Simulation summary

Ta(CH3O)2(NH2) adsorbed on N-terminated ε-TaN(10-11) by rev-vdW-DF2 -> minimum bond length from adsorbed-species tantalum to surface nitrogen 2.06 Å, nearest-neighbour distance from adsorbate Ta to surface Ta 2.89 Å, minimum bond length from adsorbed-species oxygen to surface tantalum 2.06 Å, minimum bond length from adsorbed-species nitrogen to surface tantalum 2.29 Å, max. Ta-O bond length (adsorbate) 2.12 Å, max. C-O bond length (adsorbate) 1.43 Å